ScNiRuP2 in I-4m2; DFT (r2SCAN); shortest P–P bond length: 2.19 Å; nearest-neighbour bond length d(Ni–P): 2.30 Å; nearest-neighbour bond length d(Ru–P): 2.30 Å; nearest-neighbour bond length d(Sc–P): 2.88 Å
Pt6Si5 in No. 11; DFT (r2SCAN); platinum 5d occupation number per atom: 9.0; mean energy of the filled platinum 5d states measured from the Fermi level: -4.53 eV; silicon 3p occupation number per atom: 2.7; mean energy of the filled silicon 3p states measured from the Fermi level: -4.95 eV